DFT results

Q: What does HSE06 on r2SCAN geometries give for an O atom (bonded to 3 In and 1 Ga; 3.07 Å from the defect) at an O vacancy (charge 0; the missing O was bonded to 1 In, 2 Ga and 1 Zn; nearest metals Ga at 1.5 Å, Ga at 1.7 Å, Zn at 2.2 Å, In at 2.4 Å and Ga at 3.5 Å) in non-crystalline InGaZnO₄ (remark: such values missed their lab check; a learned potential made the glass)?
A: The NQCC C_Q for ¹⁷O is 2.67 MHz.